According to RPBE//r2SCAN+rVV10, the reaction Cu* + 2 Cl* + 2 CF3COOH(g) → Cu vacancy + Cu(CF3COO)2(g) + 2 HCl(g) at a top Cu atom (originally bonded to 4 Cl) on CuCl2(001) (1.67 nm² cell) (remark: r2SCAN+rVV10 missed its lab check on which materials etch; a lower magnetic state may exist; its electronic state is in doubt) has an overall ΔE per removed atom of 1.84 eV.
At the RPBE//r2SCAN+rVV10 level, the reaction Zr* + 4 F* + 2 Htfac(g) → ZrF2(tfac)2(g) + 2 HF(g) (tfac = trifluoroacetylacetonate) at the added Zr atom (originally bonded to 6 F) on β-ZrF4(100) with one added ZrF4 unit (1.54 nm² cell) (remark: r2SCAN+rVV10 missed its lab check on which materials etch) shows an overall ΔE per removed atom of 0.23 eV.
At the ωB97M-V//r2SCAN+rVV10 level, the etch reaction ScF3(s) + 2 iPrOH(g) → ScF(OiPr)2(g) + 2 HF(g) of bulk ScF3 (Pm-3m) (remark: only r2SCAN+rVV10 has a lab check's verdict) shows an overall ΔE per removed atom of 4.77 eV.
According to RPBE//r2SCAN+rVV10, the etch reaction LaCl3(s) + DME(g) → LaCl3(DME)(g) (DME = 1,2-dimethoxyethane) of solid LaCl$_{3}$ (P63/m) (remark: only r2SCAN+rVV10 has a lab check's verdict) has an overall ΔE per removed atom of 0.37 eV.
At the ωB97M-V//r2SCAN+rVV10 level, the reaction Hf* + 4 Cl* + H2O(g) → Hf vacancy + HfCl3(OH)(g) + HCl(g) at a top Hf atom (originally bonded to 4 O and 3 Cl) on chlorinated m-HfO$_{2}$($\bar{1}$11) with 9.2 Cl/nm² (1.31 nm^2 surface supercell) (remark: r2SCAN+rVV10 missed its lab check on which materials etch; includes the strain of a crowded layer; may include a rearrangement of the surface) shows an overall ΔE per removed atom of 1.96 eV.
At the rev-vdW-DF2//r2SCAN+rVV10 level, the etch reaction Co(s) + 2 Hhfac(g) → Co(hfac)2(g) + H2(g) of Co bulk crystal (P63/mmc) (remark: only r2SCAN+rVV10 has a lab check's verdict; another spin state is close in energy) shows an overall ΔE per removed atom of 0.89 eV.
At the HSE06-D3(BJ)//r2SCAN+rVV10 level, the etch reaction GaF3(s) + 2 NMe3(g) → GaF3(NMe3)2(g) of solid GaF$_{3}$ (R-3c) (remark: only r2SCAN+rVV10 has a lab check's verdict) shows an overall ΔE per removed atom of -0.32 eV.
According to rev-vdW-DF2//r2SCAN+rVV10, the reaction W* + CO(g) → W(CO)(g) at the added W atom (originally bonded to 4 W) on adatom on W(110) (1.77 nm^2 surface supercell) (remark: not checked against measurements) has an overall ΔE per removed atom of 6.11 eV.
At the rev-vdW-DF2//r2SCAN+rVV10 level, the reaction Sn* + 4 F* + 3 H(Me2amd)(g) → Sn vacancy + SnF(Me2amd)3(g) + 3 HF(g) (Me2amd = N,N'-dimethylacetamidinate) at a top Sn atom (originally bonded to 6 F) on SnF$_{4}$(001) facet (1.65 nm^2 surface supercell) (remark: r2SCAN+rVV10 missed its lab check on which materials etch) shows an overall ΔE per removed atom of 3.25 eV.
According to RPBE//r2SCAN+rVV10, the reaction Ba* + 2 F* + CH3OH(g) → Ba vacancy + BaF(OCH3)(g) + HF(g) at a top Ba atom (originally bonded to 7 F) on BaF$_{2}$(111) facet (1.48 nm^2 surface supercell) (remark: r2SCAN+rVV10 missed its lab check on which materials etch) has an overall ΔE per removed atom of 5.06 eV.
According to ωB97M-V//r2SCAN+rVV10, the reaction Hf* + 4 F* + CH3OH(g) → Hf vacancy + HfF3(OCH3)(g) + HF(g) at a top Hf atom (originally bonded to 6 F) on HfF$_{4}$($\bar{1}$11) facet (1.78 nm^2 surface supercell) (remark: r2SCAN+rVV10 missed its lab check on which materials etch) has an overall ΔE per removed atom of 3.28 eV.
At the HSE06-D3(BJ)//r2SCAN+rVV10 level, the reaction Mg* + 2 HCl(g) + 2 PEt3(g) → Mg vacancy holding 2 H + MgCl2(PEt3)2(g) at a top Mg atom (originally bonded to 5 O) on clean MgO(100) surface (1.41 nm^2 surface supercell) (remark: not checked against measurements) shows an overall ΔE per removed atom of -1.22 eV.
At the rev-vdW-DF2//r2SCAN+rVV10 level, the reaction Ni* + 2 F* + pyridine(g) → Ni vacancy + NiF2(py)(g) (py = pyridine) at a top Ni atom (originally bonded to 5 F) on NiF$_{2}$(110) facet (1.20 nm^2 surface supercell) (remark: not checked against measurements) shows an overall ΔE per removed atom of 2.81 eV.
According to ωB97M-V//r2SCAN+rVV10, the reaction Ca* + 2 HCl(g) + 2 NH3(g) → Ca vacancy holding 2 H + CaCl2(NH3)2(g) at a top Ca atom (originally bonded to 5 O) on clean CaO(100) surface (1.37 nm^2 surface supercell) (remark: not checked against measurements) has an overall ΔE per removed atom of -1.85 eV.
According to HSE06-D3(BJ)//r2SCAN+rVV10, the etch reaction ZnF2(s) + 2 PEt3(g) → ZnF2(PEt3)2(g) of solid ZnF$_{2}$ (P42/mnm) (remark: only r2SCAN+rVV10 has a lab check's verdict) has an overall ΔE per removed atom of 0.31 eV.
According to rev-vdW-DF2//r2SCAN+rVV10, the reaction Al* + 3 F* + HCl(g) → Al vacancy + AlF2Cl(g) + HF(g) at a top Al atom (originally bonded to 3 F and 3 O) on fluorinated (0001)-oriented alpha-phase Al$_{2}$O$_{3}$, fluorine areal density 10.2×10¹⁴ cm⁻² (with surface reconstruction, 1.37 nm² surface cell) (remark: r2SCAN+rVV10 missed its lab check on which materials etch; the surface has many rebuilt forms, and lower ones may exist) has an overall ΔE per removed atom of 4.31 eV.